Computed values

Q: What does DFT (r2SCAN) give for NiSn [P6_3/mmc]?
A: The density is 8.67 g/cm³, the energy above competing phases is -3 meV/atom, the cohesive energy is 4.17 eV/atom and the states at Fermi level is 0.48 per eV per atom.

Task: estimate the r2SCAN+rVV10 result for Bi2Ca [Cmcm].
Answer: density 8.30 g/cm³, energy above competing phases -15 meV/atom, cohesive energy 3.08 eV/atom and states at Fermi level 0.29 per eV per atom

Q: What does DFT (r2SCAN) give for Ti6Rh7Al16 [Fm-3m]?
A: The density is 5.47 g/cm³, the energy above competing phases is 19 meV/atom, the cohesive energy is 5.07 eV/atom and the states at Fermi level is 0.54 per eV per atom.

Task: estimate the HSE06+D3 result for SbTe7S16 [R-3m].
Answer: density 4.54 g/cm³ and energy above competing phases 150 meV/atom

Task: estimate the DFT (r2SCAN) result for AgSY2 [R-3m].
Answer: density 5.55 g/cm³, energy above competing phases 90 meV/atom, cohesive energy 4.72 eV/atom and states at Fermi level 0.61 per eV per atom

Q: What does DFT (r2SCAN) give for Zn2Al2S5 [P21]?
A: The density is 3.07 g/cm³, the energy above competing phases is 15 meV/atom and the cohesive energy is 3.90 eV/atom.

Q: What does DFT (r2SCAN) give for Pt2ZnAl [P4/mmm]?
A: The density is 14.05 g/cm³, the energy above competing phases is 16 meV/atom, the cohesive energy is 4.97 eV/atom and the states at Fermi level is 0.22 per eV per atom.

Task: estimate the DFT (r2SCAN) result for Al2Mo3Si4 [C2].
Answer: density 6.04 g/cm³, energy above competing phases 2 meV/atom, cohesive energy 5.19 eV/atom and states at Fermi level 0.49 per eV per atom